Calculated properties

Compound; Space group; Theory; Incompressibility [GPa]
MgZn2V3O8; C2/m; r²SCAN+U; 178
orthorhombic NTa3Zn; Cmcm; DFT-r2SCAN; 244
alpha-lithium metagallate; -; DFT-r2SCAN; 141
triclinic C18H32N4O4; P-1; r²SCAN+rVV10; 11